DFT (PBEsol) run on Mg4SiGeO8 [Pmc21] finished: electron band mass = 0.41 mₑ
DFT (r2SCAN) run on Pd2Ga2Al [P-3m1], (10-10) surface, 11.0 Å film finished: surface energy γ = 1.57 J/m2
TM run on K2Na2HgAs2 [R-3m], (11-20) surface, 10.6 Å film finished: CBM depth below vacuum = 2.58 eV
DFT (r2SCAN) run on Mn2CoO6 [C2/m] (remark: not the ground state; doubtful: it includes the strain energy of another functional's geometry) finished: E_form = -1.62 eV/atom